crystal	space group	functional	remark	ω_max(Γ) [cm^-1]
CdHgOSe	Pca21	DFT (PBEsol)	without LO-TO splitting	439